Relaxed structures from a DFT study of an ordered monolayer of the thiol C11H22S (R-SH → RS* + ½ H2, R = undec-10-enyl) on bare Au(111)

They can include metastable forms, forms that only their symmetry keeps from distorting, and reference structures, such as a clean host or a free molecule. Many lattices were held, and may come from another functional. Learned potentials proposed many of the starting structures, and made any amorphous part.

A slab (20 Au, 22 C, 42 H and 2 S atoms), relaxed in rev-vdW-DF2 with the first 10 atoms held:
86
Lattice="-1.4497 7.5328 0 -4.3491 -2.5109 0 0 0 42" pbc="T T F"
Au -4.349 -0.837 1
Au -1.45 -0.837 1
Au -2.899 1.674 1
Au -4.349 4.185 1
Au -1.45 4.185 1
Au -2.899 -1.674 3.367
Au -4.349 0.837 3.367
Au -1.45 0.837 3.367
Au -2.899 3.348 3.367
Au -1.45 5.859 3.367
Au -4.299 2.454 5.712
Au -1.386 2.483 5.748
Au -5.768 4.997 5.739
Au -2.852 -0.076 5.802
Au -2.819 5.021 5.769
Au -4.234 4.098 8.023
Au -2.836 1.628 8.082
Au -4.183 -0.907 8.216
Au -1.335 4.085 8.186
Au -2.774 6.582 8.279
S -0.775 0.485 10.238
S -1.732 4.093 10.525
H -4.678 4.042 10.667
H -3.994 0.379 10.784
H -4.346 5.736 11.129
H -3.811 2.086 11.249
C -5.094 4.925 11.179
C -4.481 1.209 11.321
C -5.465 4.589 12.622
H -1.76 6.202 12.622
C -4.751 0.82 12.77
H -1.022 2.415 12.778
H -3.581 3.585 13.003
H -2.844 -0.168 13.057
H -0.265 0.387 13.059
H -1.006 4.115 13.262
C -4.217 4.352 13.483
H -3.608 5.276 13.495
C -3.47 0.589 13.568
H -2.87 1.519 13.577
H -5.095 2.987 14.919
C -4.526 3.936 14.923
H -4.316 -0.803 14.987
C -3.755 0.151 15.003
H -2.583 3.051 15.285
H -1.811 -0.727 15.358
H -5.191 4.684 15.393
H -4.429 0.886 15.483
C -3.267 3.768 15.778
H -2.72 4.73 15.812
C -2.497 -0.012 15.851
H -1.953 0.951 15.886
H -3.313 -1.452 17.241
H -4.067 2.327 17.183
C -3.542 3.301 17.209
C -2.786 -0.48 17.276
H -1.57 2.48 17.548
H -2.272 6.227 17.636
H -4.239 4.006 17.702
H -3.488 0.226 17.759
C -1.529 -0.613 18.133
C -2.273 3.171 18.053
H -1.757 4.149 18.088
H -1.011 0.365 18.172
H -3.03 1.701 19.45
C -2.519 2.681 19.481
H -3.76 5.452 19.515
C -3.248 6.432 19.555
H -0.543 1.873 19.735
H -1.274 5.63 19.841
H -3.212 3.367 20.002
H -2.501 -0.416 20.065
C -1.223 2.548 20.292
H -0.708 3.524 20.348
C -1.968 6.3 20.389
H -1.459 7.278 20.463
C -1.422 2.01 21.677
H -2.013 1.088 21.761
H -2.78 4.821 21.826
C -2.198 5.751 21.765
H -4.68 0.967 22.755
C -0.92 2.557 22.787
H -5.5 4.712 22.881
C -1.733 6.297 22.893
H -1.083 2.105 23.768
H -1.919 5.837 23.866

A slab (20 Au, 22 C, 42 H and 2 S atoms), relaxed in rev-vdW-DF2 with the first 10 atoms held:
86
Lattice="-1.4497 7.5328 0 -4.3491 -2.5109 0 0 0 42" pbc="T T F"
Au -4.349 -0.837 1
Au -1.45 -0.837 1
Au -2.899 1.674 1
Au -4.349 4.185 1
Au -1.45 4.185 1
Au -2.899 -1.674 3.367
Au -4.349 0.837 3.367
Au -1.45 0.837 3.367
Au -2.899 3.348 3.367
Au -1.45 5.859 3.367
Au -4.285 2.431 5.701
Au -2.824 5.012 5.695
Au -4.319 -2.481 5.758
Au -2.822 -0.045 5.791
Au -1.398 2.5 5.854
Au -4.239 4.102 7.958
Au -2.779 1.645 8.177
Au -1.383 4.116 8.182
Au -2.743 6.668 8.185
Au -4.151 -0.978 8.295
S -3.677 0.627 10.243
S -2.249 5.281 10.239
H -1.3 0.393 10.736
H -4.244 3.19 10.659
H -5.246 4.582 11.137
C -2.15 0.866 11.245
H -1.974 1.958 11.232
C -5.176 3.482 11.168
H -5.143 1.849 12.574
C -5.189 2.954 12.601
H -2.294 -0.745 12.678
C -2.295 0.361 12.673
H -3.067 3.225 12.94
H -0.186 0.64 13.073
H -3.267 0.676 13.096
H -1.796 5.725 13.09
C -4.02 3.503 13.426
H -4.047 4.61 13.41
C -1.154 0.91 13.534
H -1.191 2.017 13.508
H -3.966 1.914 14.899
C -4.026 3.02 14.879
C -1.175 0.442 14.987
H -2.561 6.869 15.021
H -1.919 3.367 15.235
H -3.42 -1.708 15.32
H -4.994 3.274 15.349
H -2.144 0.702 15.45
C -2.888 3.609 15.712
H -2.96 4.714 15.691
C -4.384 -1.465 15.804
H -4.462 -0.36 15.771
H -2.776 2.035 17.197
C -2.869 3.138 17.168
C -4.35 -1.923 17.261
H -1.353 7.018 17.295
H -0.772 3.552 17.486
H -3.839 3.37 17.645
H -3.701 6.031 17.551
H -0.967 0.818 17.747
H -3.321 -0.184 18.025
C -1.738 3.767 17.981
H -1.844 4.869 17.954
C -3.212 -1.286 18.056
C -1.67 3.305 19.437
C -3.131 -1.744 19.512
H -1.544 2.206 19.472
H -4.441 4.691 19.544
H -3.933 1.276 19.647
H -2.5 6.296 19.711
H -2.627 3.513 19.949
H -4.088 -1.549 20.027
C -4.871 1.46 20.208
H -5.01 2.557 20.22
C -1.987 -1.067 20.278
H -2.141 0.028 20.296
C -4.708 0.963 21.613
H -4.622 -0.125 21.735
C -3.262 5.962 21.678
H -3.154 4.875 21.79
H -4.727 2.828 22.627
H -1.862 0.286 22.705
C -4.64 1.74 22.697
C -1.756 -0.801 22.768
H -4.501 1.316 23.694
H -3.054 6.304 23.761

A slab (20 Au, 22 C, 42 H and 2 S atoms), relaxed in rev-vdW-DF2 with the first 10 atoms held:
86
Lattice="-1.4497 7.5328 0 -4.3491 -2.5109 0 0 0 42" pbc="T T F"
Au -4.349 -0.837 1
Au -1.45 -0.837 1
Au -2.899 1.674 1
Au -4.349 4.185 1
Au -1.45 4.185 1
Au -2.899 -1.674 3.367
Au -4.349 0.837 3.367
Au -1.45 0.837 3.367
Au -2.899 3.348 3.367
Au -1.45 5.859 3.367
Au -1.433 2.488 5.716
Au -5.759 4.981 5.724
Au -2.856 -0.003 5.772
Au -4.295 2.488 5.806
Au -2.858 5.031 5.777
Au -4.346 -0.904 8.083
Au -1.422 3.952 8.094
Au -4.201 4.308 8.117
Au -1.56 -0.695 8.211
Au -2.989 1.663 8.277
S -1.401 5.873 9.734
S -2.365 1.646 10.6
H -3.598 -0.397 11.069
H -4.654 1.025 11.11
C -3.664 0.649 11.419
C -1.326 6.267 11.53
H -1.468 7.359 11.609
H -4.649 3.488 11.84
H -2.342 4.421 12.007
H -3.387 5.852 11.993
C -2.387 5.489 12.296
C -3.499 0.739 12.936
H -2.499 0.366 13.225
H -3.521 1.804 13.24
H -4.554 -1.094 13.407
H -1.227 2.849 13.404
C -4.577 -0.028 13.705
C -2.212 5.623 13.811
H -1.211 5.254 14.101
H -2.234 6.693 14.098
H -3.261 3.799 14.309
H -4.282 5.24 14.31
C -3.281 4.868 14.599
C -4.416 0.087 15.222
H -3.415 -0.281 15.516
H -4.436 1.157 15.511
H -1.123 0.777 15.716
H -2.138 2.218 15.724
C -1.137 1.844 16.011
C -3.11 4.985 16.113
H -2.111 4.606 16.402
H -3.117 6.055 16.4
H -4.177 3.173 16.621
H -5.183 4.623 16.616
C -4.184 4.245 16.906
C -0.969 1.952 17.528
H -4.318 -0.932 17.818
H -0.986 3.021 17.82
H -2.029 0.131 18.017
H -3.043 1.572 18.001
C -2.047 1.2 18.308
C -4.008 4.365 18.418
H -3.011 3.978 18.704
H -4.003 5.434 18.708
H -5.088 2.562 18.918
H -1.732 6.529 18.953
C -5.081 3.629 19.216
C -1.917 1.318 19.827
H -4.013 0.945 20.108
H -1.906 2.389 20.107
H -0.946 0.911 20.162
H -3.006 -0.473 20.411
C -3.06 0.619 20.571
C -4.868 3.725 20.732
H -3.834 3.399 20.952
H -4.923 4.778 21.062
H -1.577 4.355 21.193
C -1.477 5.398 21.522
C -3.116 0.912 22.044
H -2.774 1.91 22.354
C -2.181 5.81 22.577
H -3.935 -0.926 22.721
H -2.116 6.836 22.948
C -3.584 0.078 22.976
H -2.854 5.139 23.117
H -3.635 0.365 24.028

A slab (12 Au, 11 C, 21 H and 1 S atoms), relaxed in rev-vdW-DF2 with the first 6 atoms held:
45
Lattice="0 5.0219 0 -4.3491 -2.5109 0 0 0 42" pbc="T T F"
Au -1.45 -0.837 1
Au -2.899 1.674 1
Au 0 1.674 1
Au -2.899 -1.674 3.367
Au -1.45 0.837 3.367
Au 0 3.348 3.367
Au -0.028 0.017 5.729
Au -2.912 -0.052 5.775
Au -1.412 2.551 5.773
Au -2.88 1.664 7.979
Au -4.253 -0.813 8.265
Au -1.409 4.096 8.287
S -0.829 0.489 10.239
H -2.834 2.401 10.486
C -3.717 2.333 11.142
H -3.906 1.264 11.343
H -3.422 -0.819 12.173
C -3.486 -1.895 12.422
H -1.345 2.857 12.432
H 0 0.497 13.104
C -2.195 2.699 13.123
H -2.223 1.61 13.319
H -1.955 -0.484 14.241
H -4.136 0.755 14.398
C -1.943 3.446 14.432
C -0.622 3.065 15.097
H -2.777 3.254 15.134
H -0.606 1.971 15.276
H -0.375 -0.135 16.238
H -2.563 1.069 16.413
C -0.371 3.793 16.416
C -3.414 0.88 17.096
H -1.214 3.6 17.107
H -3.423 -0.215 17.269
H -3.059 2.679 18.256
C -3.178 1.591 18.428
H -1.04 1.187 18.589
H -4.074 1.479 19.066
C -1.959 1.057 19.188
H -2.087 -0.039 19.317
H -4.033 -0.53 20.501
C -1.785 1.689 20.538
H -2.702 1.806 21.131
C -0.621 2.095 21.053
H -0.557 2.541 22.048

A slab (12 Au, 11 C, 21 H and 1 S atoms), relaxed in rev-vdW-DF2 with the first 6 atoms held:
45
Lattice="0 5.0219 0 -4.3491 -2.5109 0 0 0 42" pbc="T T F"
Au -1.45 -0.837 1
Au -2.899 1.674 1
Au 0 1.674 1
Au -2.899 -1.674 3.367
Au -1.45 0.837 3.367
Au 0 3.348 3.367
Au -0.038 0.02 5.724
Au -2.926 -0.05 5.783
Au -1.421 2.554 5.766
Au -2.906 1.692 7.976
Au -4.327 -0.781 8.285
Au -1.47 4.14 8.272
S -0.59 0.358 10.258
H -2.955 0.875 10.467
C -2.078 1.016 11.118
H -1.938 2.101 11.266
H -2.296 -0.813 12.243
C -2.282 0.277 12.437
H -0.083 2.958 12.427
H -1.428 0.467 13.114
C -3.595 0.678 13.113
H -3.619 1.776 13.257
H -3.778 -1.12 14.303
H -1.63 2.615 14.426
C -3.818 -0.023 14.452
H -2.984 0.217 15.141
C -0.796 2.859 15.113
H -0.838 3.957 15.257
H -0.999 1.066 16.309
C -1.021 2.165 16.455
H -3.18 2.354 16.453
H -0.177 2.393 17.134
C -2.33 2.564 17.132
H -2.334 3.662 17.286
H -2.668 0.78 18.321
C -2.56 1.871 18.475
H -0.353 4.769 18.619
H -1.667 2.001 19.114
C -3.787 2.406 19.222
H -3.671 -1.517 19.332
H -1.715 3.998 20.536
C -3.965 1.796 20.58
C -0.78 3.902 21.096
H -3.052 1.697 21.182
H -0.846 3.474 22.098

A slab (12 Au, 11 C, 21 H and 1 S atoms), relaxed in rev-vdW-DF2 with the first 6 atoms held:
45
Lattice="0 5.0219 0 -4.3491 -2.5109 0 0 0 42" pbc="T T F"
Au -1.45 -0.837 1
Au -2.899 1.674 1
Au 0 1.674 1
Au -2.899 -1.674 3.367
Au -1.45 0.837 3.367
Au 0 3.348 3.367
Au -0.026 0.015 5.727
Au -2.909 -0.047 5.779
Au -1.414 2.546 5.774
Au -2.885 1.672 7.991
Au -4.22 -0.817 8.261
Au -1.394 4.068 8.277
S -0.945 0.563 10.173
H -3.155 2.032 10.764
C -3.988 2.479 11.328
H -2.997 -0.645 11.533
H -0.108 4.196 11.937
C -3.533 -1.365 12.18
H -0.075 1.68 12.563
H -1.753 2.735 13.014
C -2.653 3.271 13.37
H -1.649 0.158 13.523
H -3.194 2.561 14.024
C -2.242 -0.516 14.172
H -3.153 0.057 14.436
H -0.545 3.637 15.208
C -1.461 -0.812 15.451
H -0.447 1.097 15.569
H -2.064 3.552 16.107
C -1.086 0.459 16.211
H -2.005 1.05 16.397
H -3.799 2.146 17.376
C -0.386 0.205 17.544
H -3.758 -0.372 17.71
H -1.027 -0.443 18.173
C -0.078 1.491 18.309
H -1.02 2.06 18.437
H -2.83 3.258 19.603
C -3.815 -1.269 19.692
H -0.122 0.526 20.222
C -3.704 -0.023 20.517
H -0.22 3.163 20.459
C -2.685 0.309 21.314
H -1.81 -0.339 21.423
H -2.69 1.229 21.902

A slab (28 Au, 22 C, 42 H and 2 S atoms), relaxed in rev-vdW-DF2 with the first 14 atoms held:
94
Lattice="-2.8994 10.0437 0 -4.3491 -2.5109 0 0 0 42" pbc="T T F"
Au -4.349 -0.837 1
Au -1.45 -0.837 1
Au -2.899 1.674 1
Au -4.349 4.185 1
Au -1.45 4.185 1
Au -5.799 6.696 1
Au -2.899 6.696 1
Au -2.899 -1.674 3.367
Au -4.349 0.837 3.367
Au -1.45 0.837 3.367
Au -5.799 3.348 3.367
Au -2.899 3.348 3.367
Au -4.349 5.859 3.367
Au -2.899 8.37 3.367
Au -2.859 -0.028 5.709
Au -1.406 2.557 5.74
Au -4.345 2.53 5.762
Au -2.886 4.982 5.788
Au -5.74 5.054 5.785
Au -4.345 7.545 5.752
Au -2.893 9.998 5.81
Au -2.767 1.61 8.034
Au -2.822 6.684 8.029
Au -4.265 -0.823 8.083
Au -1.32 4.088 8.263
Au -4.143 4.179 8.298
Au -5.691 6.574 8.29
Au -4.178 9.242 8.28
S -5.122 2.955 10.228
S -5.277 8.127 10.179
H -3.047 1.696 10.572
H -3.288 6.818 10.757
H -4.834 0.073 11.068
C -3.891 2.001 11.216
H -5.293 5.45 11.325
C -4.128 7.25 11.326
C -4.571 0.801 11.861
H -3.506 2.705 11.974
H -3.725 8.02 12.009
C -4.92 6.179 12.065
H -1.179 3.637 12.315
H -2.762 -0.215 12.485
H -5.813 6.642 12.525
H -0.319 0.701 12.749
H -3.216 4.993 12.686
C -3.718 0.119 12.93
H -5.323 3.652 13.046
C -4.12 5.443 13.142
C -4.453 -1.07 13.546
H -3.458 0.847 13.722
C -4.963 4.36 13.817
H -1.093 1.782 13.913
H -3.754 6.161 13.903
H -5.875 4.824 14.238
H -5.623 7.93 14.347
H -3.301 3.154 14.516
H -3.285 8.909 14.497
C -3.71 -1.75 14.695
H -5.393 1.776 14.748
C -4.235 3.594 14.92
C -3.056 9.646 15.294
H -3.494 -1.006 15.484
C -5.091 2.49 15.54
H -1.142 -0.021 15.634
H -3.913 4.3 15.711
H -1.684 5.439 15.921
H -5.729 6.036 16.117
H -3.41 7.056 16.249
H -3.436 1.314 16.286
H -1.199 2.429 16.438
C -6.708 6.428 16.454
C -4.39 1.731 16.665
C -3.19 7.801 17.04
C -5.237 0.602 17.251
H -6.477 7.157 17.253
H -4.172 8.188 17.37
H -4.108 2.434 17.473
H -1.819 3.528 17.676
H -3.564 -0.593 17.895
H -5.86 4.238 17.893
H -3.547 5.168 18.044
H -1.394 0.498 18.103
C -2.505 7.109 18.226
C -4.504 -0.2 18.334
C -3.298 5.959 18.766
C -0.966 1.167 18.862
H -2.317 7.846 19.025
H -4.204 0.465 19.163
C -3.734 5.845 20.023
C -1.206 0.914 20.151
H -4.322 4.987 20.354
H -1.808 0.058 20.464
H -3.516 6.615 20.77
H -0.804 1.554 20.941

A slab (28 Au, 22 C, 42 H and 2 S atoms), relaxed in rev-vdW-DF2 with the first 14 atoms held:
94
Lattice="-2.8994 10.0437 0 -4.3491 -2.5109 0 0 0 42" pbc="T T F"
Au -4.349 -0.837 1
Au -1.45 -0.837 1
Au -2.899 1.674 1
Au -4.349 4.185 1
Au -1.45 4.185 1
Au -5.799 6.696 1
Au -2.899 6.696 1
Au -2.899 -1.674 3.367
Au -4.349 0.837 3.367
Au -1.45 0.837 3.367
Au -5.799 3.348 3.367
Au -2.899 3.348 3.367
Au -4.349 5.859 3.367
Au -2.899 8.37 3.367
Au -0.046 -0.019 5.701
Au -5.804 5.022 5.713
Au -2.877 5.068 5.725
Au -2.929 -0.015 5.757
Au -4.351 2.461 5.785
Au -1.517 2.539 5.8
Au -4.347 7.551 5.86
Au -4.511 -0.982 8.036
Au -4.343 4.207 7.977
Au -5.973 6.611 8.134
Au -3.018 1.666 8.312
Au -1.488 4.045 8.294
Au -3.077 6.71 8.262
Au -4.533 9.092 8.302
S -1.789 5.734 10.089
S -2.701 0.081 10.28
H -3.852 4.692 10.849
H -0.635 1.185 10.963
H -2.81 8.879 10.95
C -1.299 0.429 11.413
H -2.014 3.102 11.429
C -2.936 5.039 11.351
C -3.416 9.224 11.81
H -3.191 5.892 12.006
C -2.257 3.922 12.13
H -4.116 8.401 12.053
H -4.584 2.172 12.164
H -1.777 0.876 12.302
H -5.404 5.446 12.694
H -2.996 3.517 12.844
H -6.19 7.848 12.756
C -5.355 1.853 12.89
C -6.87 7.013 13.015
H -4.469 -0.098 13.171
H -5.599 2.746 13.501
C -6.04 5.83 13.514
C -4.786 0.759 13.793
H -2.364 7.507 13.797
H -3.151 9.893 13.849
H -2.798 1.576 14.007
H -4.532 7.077 14.433
H -1.239 2.893 14.454
H -3.639 4.716 14.49
C -3.612 1.212 14.658
C -5.179 6.222 14.717
H -2.804 -0.772 14.945
H -3.917 2.08 15.275
C -4.305 5.104 15.283
H -5.841 6.604 15.519
C -3.076 0.105 15.565
H -4.945 4.252 15.587
H -1.063 0.856 15.719
H -3.886 -0.238 16.234
H -1.88 4.091 16.244
H -2.834 6.418 16.162
C -1.868 0.522 16.399
C -3.459 5.558 16.475
H -4.026 8.553 16.668
H -2.123 1.401 17.022
C -2.554 4.463 17.04
C -1.328 -0.597 17.29
H -4.121 5.938 17.277
H -6.569 7.704 17.272
H -3.166 3.596 17.353
H -5.475 3.309 17.921
H -2.091 -0.902 18.028
C -2.94 9.842 18.026
H -4.371 1.02 18.052
C -1.718 4.938 18.239
H -6.503 5.28 18.172
H -0.239 0.641 18.713
C -5.132 1.377 18.759
C -6.66 6.191 18.763
H -2.388 5.28 19.047
C -5.17 0.857 19.988
C -6.289 6.196 20.046
H -4.459 0.094 20.311
H -5.828 5.322 20.512
H -1.565 3.693 20.721
H -6.432 7.076 20.679

A slab (28 Au, 22 C, 42 H and 2 S atoms), relaxed in rev-vdW-DF2 with the first 14 atoms held:
94
Lattice="-2.8994 10.0437 0 -4.3491 -2.5109 0 0 0 42" pbc="T T F"
Au -4.349 -0.837 1
Au -1.45 -0.837 1
Au -2.899 1.674 1
Au -4.349 4.185 1
Au -1.45 4.185 1
Au -5.799 6.696 1
Au -2.899 6.696 1
Au -2.899 -1.674 3.367
Au -4.349 0.837 3.367
Au -1.45 0.837 3.367
Au -5.799 3.348 3.367
Au -2.899 3.348 3.367
Au -4.349 5.859 3.367
Au -2.899 8.37 3.367
Au -4.304 -2.465 5.741
Au -4.311 7.512 5.709
Au -2.893 0.022 5.761
Au -1.433 2.473 5.783
Au -4.284 2.554 5.783
Au -5.791 4.979 5.815
Au -2.899 5.04 5.752
Au -1.371 4.186 8.01
Au -4.217 9.154 8.042
Au -5.713 6.707 8.091
Au -4.209 -0.927 8.252
Au -2.681 1.683 8.298
Au -4.248 4.068 8.315
Au -2.749 6.738 8.279
S -3.684 0.464 10.213
S -3.775 5.598 10.21
H -1.665 4.434 10.604
H -1.565 -0.687 10.656
H -6.094 7.541 10.909
C -2.485 -0.491 11.234
C -2.454 4.848 11.253
H -3.538 3.008 11.543
C -3.117 -1.781 11.746
H -2.014 5.681 11.831
H -4.152 -1.576 12.078
H -2.228 0.183 12.071
C -3.044 3.779 12.163
H -1.268 2.576 12.391
H -5.775 5.582 12.583
H -4.183 7.479 12.596
H -3.828 4.228 12.799
C -5.233 7.648 12.905
C -1.98 3.117 13.043
C -5.837 6.332 13.396
H -3.306 1.488 13.58
H -1.386 3.892 13.566
H -6.914 6.474 13.6
H -5.201 8.371 13.746
H -1.036 0.652 14.101
C -2.582 2.164 14.076
H -5.521 3.692 14.341
H -4.064 5.721 14.477
C -5.154 5.802 14.656
C -1.54 1.328 14.818
H -3.169 2.749 14.807
C -5.685 4.451 15.131
H -0.747 1.992 15.214
H -2.431 7.024 15.267
H -5.272 6.547 15.469
H -3.036 -0.021 15.603
H -3.803 8.79 15.759
C -2.132 0.508 15.964
H -5.183 1.848 16.104
H -3.938 3.984 16.32
C -5.039 3.98 16.433
C -1.163 -0.52 16.546
H -0.213 -0.022 16.82
H -2.474 1.194 16.762
C -5.484 2.587 16.873
H -2.238 5.054 16.925
H -5.256 4.709 17.237
H -3.637 6.91 17.364
H -5.625 8.39 17.529
C -4.617 8.784 17.764
H -4.71 0.011 17.859
C -4.902 2.179 18.234
H -3.812 2.376 18.223
C -3.72 7.622 18.21
H -2.698 7.991 18.409
H -1.857 -0.552 18.603
C -5.14 0.737 18.564
H -5.326 2.822 19.027
H -5.268 6.531 19.351
C -4.234 6.897 19.416
C -1.478 2.798 19.617
H -1.618 1.73 19.802
H -1.927 3.488 20.338
C -3.543 6.684 20.539
H -2.514 7.041 20.65
H -3.975 6.152 21.389
